Calculated properties

With SevenNet-0 (machine-learned potential), we obtain for InGaAlP₃ (P3m1, no. 156) (input structure: variant 2 in space group P3m1) a ΔE relative to P3m1 (form 1) of 0.380 meV atom⁻¹.